DFT results

HISS gives an N vacancy near the interface of Si3N4 on the polar faces of Al0.25Ga0.75N (5.0 Å into the amorphous Si3N4 from interface 1, the metal face, (0001), of Al0.25Ga0.75N against Si3N4, at a site bonded to 3 Si) (remark: one site in one model; a metastable level in HSE06; includes a wider rearrangement of the stack; the carrier is trapped on other atoms nearby; the same calculation in HSE06 missed its lab check) a defect transition level (+2/+1) above E<sub>V</sub> of Al<sub>0.25</sub>Ga<sub>0.75</sub>N of 1.19 eV.